First-principles data

CrO₂Cl(NH₂)⁻(g) → CrO₂Cl(g) + NH₂⁻(g) by ωB97M-V//ωB97X-D3(BJ) (remark: not checked against measurements; unsure, as CCSD(T) disagrees; the double hybrid and the other functionals disagree) -> fragmentation energy at 0 K 5.20 eV